1. barium strontium calcium iodide BaSrCa<sub>2</sub>I<sub>8</sub> (space group Immm): PBEsol+D3(BJ) energy relative to the composition-weighted average of SrCaI<sub>4</sub> and BaCaI<sub>4</sub> in their Cmmm forms 1.635 meV/atom
2. titanium niobium silicide Ti<sub>2</sub>NbSi<sub>3</sub> (space group P-6m2): DFT-r2SCAN heat of formation -0.41 eV/atom